{"compound": "Zn6SSe5", "space_group": "R3", "method": "optB88-vdW", "reciprocal of the direction-averaged inverse hole effective mass [m0]": 0.290}
{"compound": "A-type Y₂O₃", "space_group": "P-3m1", "system": "-0.5% biaxial strain in the (0001) plane", "method": "PET-OMat-S (machine-learned potential)", "energy difference ΔE with respect to the unstrained lattice [meV per atom]": 0.557, "average in-plane normal stress (+ tensile, − compressive) [GPa]": -1.334}
{"compound": "Ag₃Cu₂NiSn₂", "space_group": "Pmm2", "system": "-0.5% biaxial strain in the (010) plane", "method": "DFT (PBEsol)", "cell parameter a [Å]": 4.447, "lattice constant b [Å]": 5.677, "length of lattice vector c [Å]": 4.993, "density [g cm⁻³]": 9.838, "average nearest-neighbor distance ⟨dNN⟩ [Å]": 2.698, "distance from nickel to the closest atom in its first coordination shell [Å]": 2.641}
{"compound": "Mg4SSe2Te", "space_group": "P3m1", "method": "r2SCAN meta-GGA", "formation enthalpy [eV atom⁻¹]": -1.39}